Simulation summary

| Crystal | Space group | System | Method | Result |
|---|---|---|---|---|
| trigonal YHBrI | P-3m1 | 2D sheet, thickness 1 layer | HSE06+D3 | cleavage energy 0.17 J/m^2 |
| (001) tetragonal HgFr2F2Cl2 surface | I4/mmm | 8.0 Å thick film | HSE | theoretical band gap 4.02 eV |
| Ga4BP5 | R3m | (11-20) surface, 5.6 Å film | HISS | theoretical band gap 0.89 eV |
| (010) orthorhombic IrFeB surface | Fdd2 | 9.7 Å thick film | PBEsol+DMFT | largest local d moment surviving at long times in the paramagnet 2.522 μ_B; largest instantaneous d-shell magnetic moment 2.758 μ_B |